First-principles data

At the r²SCAN level, BaTlKF6 in P-31c shows an electron effective mass of 0.96 m_e.
At the r2SCAN+rVV10 level, Sc2CBr2 in P-3m1 shows an electron effective mass of 0.62 m_e.
According to r2SCAN+rVV10, Sr3PBr3 in I4_132 has an electron effective mass of 0.63 m_e.
At the r²SCAN level, PdRb2F6 in Fm-3m shows an electron effective mass of 3.30 m_e.
According to r2SCAN+U, NiCaF5 in C2/c has an electron effective mass of 5.20 m_e.
According to r²SCAN, CsTcO4NCl in P2_12_12_1 has an electron effective mass of 25.00 m_e.
According to r²SCAN, WCaO4 in P2/c has an electron effective mass of 4.10 m_e.
According to r2SCAN+rVV10, C15H11NO in P-1 has an electron effective mass of 5.00 m_e.
According to r²SCAN, CaGe3Se4 in Pm has an electron effective mass of 0.50 m_e.
At the r2SCAN+rVV10 level, AlH5C6OCl2 in P-1 shows an electron effective mass of 2.10 m_e.
At the r2SCAN+rVV10 level, Pu2ScCs3Te6 in C2/m shows an electron effective mass of 20.00 m_e.
According to r2SCAN+U, VHfO4 in I4_1md has an electron effective mass of 3.60 m_e.